Calculated properties

Within hybrid DFT (HSE06), Mg3ZnS4 (P-43m) is found to have a calculated E_gap of 4.09 eV.